DFT results

With GGA-PBEsol, we obtain for NaCl-type HoAs a D(E) averaged from about 0.2 eV below to about 0.2 eV above E$_{F}$ of 8.614 states/eV per atom, an average electron speed at the Fermi level of 0.300 10⁵ m/s, a spin polarisation near the Fermi level of -97.27 % and a maximum local spin moment of 3.719 μ_B.

Calculations on tetragonal Sr$_{2}$ZnOsO$_{6}$ in P4/mmm, #123 with DFT-LDA yield a D(E) averaged from about 0.2 eV below to about 0.2 eV above E$_{F}$ of 0.609 states/eV per atom.

Calculations on tetragonal KLaRu$_{2}$O$_{6}$ in P4/mmm, #123 with vdW-DF-cx yield a D(E) averaged from about 0.2 eV below to about 0.2 eV above E$_{F}$ of 0.732 states/eV per atom.

With DFT-LDA, we obtain for tetragonal CdPbO$_{2}$ in P4/mmm, #123 (in the unit cell of CdHgO$_{2}$) a D(E) averaged from about 0.2 eV below to about 0.2 eV above E$_{F}$ of 0.103 states/eV per atom.

Calculations on hexagonal WHfS$_{2}$Te$_{2}$ in P-6m2, #187 (under biaxial strain of -2% in the (0001) plane) with revPBE yield a D(E) averaged from about 0.2 eV below to about 0.2 eV above E$_{F}$ of 0.559 states/eV per atom.

With AM05, we obtain for ZrS in P-6m2 (on the lattice of TiS) a D(E) averaged from about 0.2 eV below to about 0.2 eV above E$_{F}$ of 0.179 states/eV per atom and an average electron speed at the Fermi level of 2.910 10⁵ m/s.

With GGA-PBEsol, we obtain for face-centered cubic Hf a D(E) averaged from about 0.2 eV below to about 0.2 eV above E$_{F}$ of 1.425 states/eV per atom, an average electron speed at the Fermi level of 4.781 10⁵ m/s, a G$_{H}$ of 47.50 GPa, an isotropic Young's modulus in the Voigt–Reuss–Hill (VRH) scheme of 124.5 GPa, an elastic stiffness c11 of 148.0 GPa and an elastic stiffness c12 of 90.27 GPa. As measured, Hf (P63/mmc) has a shear modulus of 56 GPa (293 K). As measured, Hf (hcp, P63/mmc) has a Young's modulus of 138 GPa.

Calculations on rhombohedral CoFe in R-3m, #166 (uniaxially strained by +1.5% along [0001]) with GGA-PBEsol (remark: doubtful) yield a D(E) averaged from about 0.2 eV below to about 0.2 eV above E$_{F}$ of 1.249 states/eV per atom and a spin polarisation near the Fermi level of -33.89 %.